tetragonal AgNd2LiSb4 (No. 115) by PET-OMat-S (machine-learned potential) → mean atomic volume 25.8 Å^3/atom
ScCu2InO4 (C2/m), -0.75% uniaxial strain along [001] by DFT (PBEsol) → theoretical minimum direct band gap 1.237 eV
rutile FeF2 (P42/mnm), +1% uniaxial strain along [001] by SevenNet-0 (machine-learned potential) → elastic strain energy 0.282 meV/atom, uniaxial tensile stress (negative in compression) 0.699 GPa
rhombohedral NbVLi2O6 (No. 148) by DFT (PBEsol) → mass per unit volume 4.295 g/cm^3, average distance from each atom to its closest neighbor 1.906 Å, lattice constant a 5.094 Å, length of lattice vector c 13.09 Å, average nearest-neighbor distance at the 6-coordinate V site 1.868 Å
trigonal AlInN2 (No. 156), (0001) in-plane biaxial strain of +0.5% by DFT (PBEsol) → conduction-band effective mass 0.15 m_0
trigonal Zn2CdTe3 (No. 156) by DFT (PBEsol) → mean atomic volume 30.6 Å^3/atom
orthorhombic GeZr2O6 (No. 21) by MACE-MPA-0 (machine-learned potential) → mean atomic volume 23.1 Å^3/atom
BiSbSTe2 (R3m) by HSE06@PBE → theoretical band gap E_g 0.82 eV